{"formula": "reaction Ir(CH2CHCHCH2)(Cp)* → Ir(Cp)* + CH2CHCHCH2* on Ir(111) precovered with 1.9 (Cp) per nm²", "case": "periodic surface cell of 1.61 square nanometres", "xc": "RPBE//rev-vdW-DF2", "remark": "the layer has a lower arrangement that the search missed; DFT didn't follow the whole path; it binds differently on the clean surface; the clean surface's value is doubtful", "coverage-induced shift of the transition-state energy from its clean-surface value, both relative to the gas phase [eV]": 1.14}
{"formula": "reaction NiCp2* → Ni(Cp)* + (Cp)* on Ni/Si-terminated NiSi(111) precovered with 2.6 H per nm²", "case": "periodic surface cell of 1.54 square nanometres", "xc": "optB88-vdW//rev-vdW-DF2", "remark": "the same calculation in rev-vdW-DF2 missed its lab check on clean surfaces' barriers; DFT didn't follow the whole path; the clean surface's value is doubtful", "coverage-induced shift of the transition-state energy from its clean-surface value, both relative to the gas phase [eV]": 0.49}
{"formula": "reaction Rh(acac)(cod)* → Rh(cyclo[CH2CH2CHCHCH2CHCHCH])(acac)* + H* on Rh(211) precovered with 5.6 CH3 per nm²", "case": "1.78 nm² cell, acac: acetylacetonate, cod: 1,5-cyclooctadiene", "xc": "RPBE//rev-vdW-DF2", "remark": "the clean surface was searched harder than the layer; it binds differently on the clean surface", "coverage-induced shift of the transition-state energy from its clean-surface value, both relative to the gas phase [eV]": 4.93}
{"formula": "the reaction Ru(Me-amd)2(CO)2* → Ru(Me-amd)(CO)2* + Me-amd* on Ru(0001) precovered with 1.9 Me-amd per nm²", "case": "1.59 nm² cell, Me-amd: N,N'-dimethylacetamidinate", "xc": "optB88-vdW//rev-vdW-DF2", "remark": "the same calculation in rev-vdW-DF2 missed its lab check on clean surfaces' barriers; the clean surface was searched harder than the layer; it binds differently on the clean surface", "coverage-induced shift of the transition-state energy from its clean-surface value, both relative to the gas phase [eV]": 1.26}
{"formula": "reaction CoCp2* → Co(cyclo[CCHCHCHCH])(Cp)* + H* on Co/Si-terminated CoSi(100) precovered with 2.6 N(CH3)2 per nm²", "case": "periodic surface cell of 1.56 square nanometres", "xc": "RPBE//rev-vdW-DF2", "coverage-induced shift of the transition-state energy from its clean-surface value, both relative to the gas phase [eV]": 1.04}
{"formula": "decomposition of AlH(CH₃)₂* to AlH(CH₃)* + CH₃* on I-covered Al/Sc-terminated Al₃Sc(111) at 5.2 I/nm²", "case": "periodic surface cell of 1.16 square nanometres", "xc": "r2SCAN+rVV10//rev-vdW-DF2", "remark": "the same calculation in rev-vdW-DF2 missed its lab check on clean surfaces' barriers; only an estimate, as no saddle converged; it binds differently on the clean surface", "coverage-induced shift of the transition-state energy from its clean-surface value, both relative to the gas phase [eV]": 0.75}
{"formula": "the reaction cyclo[CCHCHCHCH]* → cyclo[CCCHCHCH]* + H* on Si-terminated PtSi(011) (axes b < a < c) precovered with 12.7 Pt per nm²", "case": "1.58 nm² cell", "xc": "optB88-vdW//rev-vdW-DF2", "remark": "the same calculation in rev-vdW-DF2 missed its lab check on clean surfaces' barriers; the layer has a lower arrangement that the search missed; the surface itself rearranges; counts from the reactant's rearranged layer; the top may be too high, as its layer is in a higher form than the reactant's; the layer is metastable", "coverage-induced shift of the transition-state energy from its clean-surface value, both relative to the gas phase [eV]": -0.05}
{"formula": "Cu(hfac)(cod)(ads) → Cu(cyclo[CH₂CH₂CHCHCH₂CHCHCH])(hfac)(ads) + H(ads) on Al-terminated θ-CuAl₂(001) bearing 1.6 CH₃CH(CH₂)CH₃ per square nanometre", "case": "1.83 nm² cell, cod: 1,5-cyclooctadiene, hfac: hexafluoroacetylacetonate", "xc": "optB88-vdW//rev-vdW-DF2", "remark": "the same calculation in rev-vdW-DF2 missed its lab check on clean surfaces' barriers; the layer has a lower arrangement that the search missed; the clean surface's value is doubtful; it binds differently on the clean surface", "coverage-induced shift of the transition-state energy from its clean-surface value, both relative to the gas phase [eV]": -0.21}
{"formula": "SiH₃N(CH₃)₂(ads) → N(CH₃)₂(ads) + SiH₃(ads) on TaSi₂(10-12) (Si termination, Ta precoverage 17.7 nm⁻²)", "case": "periodic surface cell of 1.53 square nanometres", "xc": "RPBE//rev-vdW-DF2", "remark": "the layer has a lower arrangement that the search missed; the clean surface's value is doubtful; further bonds break past the saddle", "coverage-induced shift of the transition-state energy from its clean-surface value, both relative to the gas phase [eV]": -2.28}
{"formula": "Ir(CO)* → Ir* + CO* on the Si-terminated IrSi(011) surface (b < a < c setting) with 15.3 Si nm⁻² preadsorbed", "case": "periodic surface cell of 1.57 square nanometres", "xc": "r2SCAN+rVV10//rev-vdW-DF2", "remark": "the same calculation in rev-vdW-DF2 missed its lab check on clean surfaces' barriers; the barrier may be far too high, as the path may not begin at the reactant's lowest pose; the surface itself rearranges; the layer is metastable; only an estimate, as no saddle converged", "coverage-induced shift of the transition-state energy from its clean-surface value, both relative to the gas phase [eV]": -2.32}
{"formula": "the reaction AlCl3* → AlCl2* + Cl* on Al-terminated γ-TiAl(110) precovered with 6.6 I per nm²", "case": "1.37 nm² cell", "xc": "rev-vdW-DF2", "remark": "this method missed its lab check on clean surfaces' barriers; the barrier may be far too high, as the path may not begin at the reactant's lowest pose; the surface itself rearranges; may include a further rebuilding of the surface; it binds differently on the clean surface", "coverage-induced shift of the transition-state energy from its clean-surface value, both relative to the gas phase [eV]": 1.85}
{"formula": "the reaction SiCl4* → SiCl3* + Cl* on Si-terminated tetragonal WSi2(112) precovered with 4.8 Cl per nm²", "case": "1.24 nm² cell", "xc": "RPBE//rev-vdW-DF2", "remark": "the barrier may be too high, as the path starts above the reactants' lowest state; the surface itself rearranges; the layer rearranges into a higher form than its reference, and a lower one may exist; the clean surface's value is doubtful", "coverage-induced shift of the transition-state energy from its clean-surface value, both relative to the gas phase [eV]": 2.18}